First-principles data

According to GGA-PBEsol, ordered Hg$_{0.5}$Zn$_{0.5}$S (P6$_3$mc) (uniaxially strained by +0.8% along [11$\bar{2}$0]) has a lowest ω$_{opt}$(Γ) (< 0 if imaginary) of 24.71 cm-1.

According to PET-OMat-S (machine-learned potential), MoP (P-6m2) (+2.4% biaxial strain in the (0001) plane, other dimensions held) has a lowest ω$_{opt}$(Γ) (< 0 if imaginary) of 333.3 cm-1.

At the PET-MAD-S 1.6 (machine-learned potential) level, ordered Sn$_{1.5}$Ge$_{1.5}$N$_4$ (R3) shows a lowest ω$_{opt}$(Γ) (< 0 if imaginary) of 98.76 cm-1.

At the MACE-MPA-0 (machine-learned potential) level, Co$_4$WTa (F$\bar{4}$3m) shows a lowest ω$_{opt}$(Γ) (< 0 if imaginary) of 60.02 cm-1.

At the MACE-MPA-0 (machine-learned potential) level, Ni$_3$Pt$_3$FeTi (P$\bar{4}$m2) shows a lowest ω$_{opt}$(Γ) (< 0 if imaginary) of 91.87 cm-1.

According to PET-OMat-S (machine-learned potential), ordered Mg$_{0.5}$Cd$_{0.5}$Te (P$\bar{4}$m2) (uniaxially strained by -2.4% along [001]) has a lowest ω$_{opt}$(Γ) (< 0 if imaginary) of 44.30 cm-1.

At the MACE-MPA-0 (machine-learned potential) level, ordered Sn$_{0.5}$Si$_{0.5}$O$_2$ (R$\bar{3}$m) shows a lowest ω$_{opt}$(Γ) (< 0 if imaginary) of -234.1 cm-1.

At the GGA-PBEsol level, a nanosheet of BiTeI (isotropic in-plane strain of -1%) shows a lowest ω$_{opt}$(Γ) (< 0 if imaginary) of 67.26 cm-1.

At the PBE+D3(BJ) level, ordered Sn$_{0.5}$Ge$_{0.25}$Si$_{0.25}$ (P$\bar{4}$m2) (-1% isotropic strain within the (001) plane) shows a lowest ω$_{opt}$(Γ) (< 0 if imaginary) of 51.69 cm-1.

According to PET-OMat-S (machine-learned potential), InAg$_3$ (P$\bar{3}$m1) (+1.2% isotropic strain within the (0001) plane) has a lowest ω$_{opt}$(Γ) (< 0 if imaginary) of 40.95 cm-1.

According to GGA-PBEsol, Sc2GeSiO7 (Cm) (on the lattice of Y2GeSiO7) has a lowest ω$_{opt}$(Γ) (< 0 if imaginary) of 104.1 cm-1, a mean electronic dielectric constant ε$_∞$ of 3.809 and a static refractive index n(0) averaged over directions of 1.952.

According to GGA-PBEsol, RuPt (P4/mmm) has a lowest ω$_{opt}$(Γ) (< 0 if imaginary) of 163.9 cm-1.